SbIn3O6 (#11) by DFT (r2SCAN) => theoretical VBM–CBM gap 1.28 eV
LiNi2Al (#123), on the lattice of MgNi2Al by WC => theoretical VBM–CBM gap 0.00 eV
BaCa2GaO4F (#140), on the lattice of BaSr2GaO4F by DD-PBE0 => theoretical VBM–CBM gap 6.00 eV
LaAlTiO5 (C2/c) by mBJ => theoretical VBM–CBM gap 4.08 eV
ScGa3N2As2 (#8), at 3 GPa by DFT (r2SCAN) (remark: doubtful: the gap is so narrow that the bands may be crossed or inverted) => theoretical VBM–CBM gap 0.06 eV
Sc3FeO6 (Cmc21), no spin by MS0 => theoretical VBM–CBM gap 0.00 eV
SrAu2Ga2 (P4/nmm), at 1 GPa by HSEsol+SOC => theoretical VBM–CBM gap 0.00 eV
SrNiPdSi (#160) by hybrid DFT (HSE06) => theoretical VBM–CBM gap 0.00 eV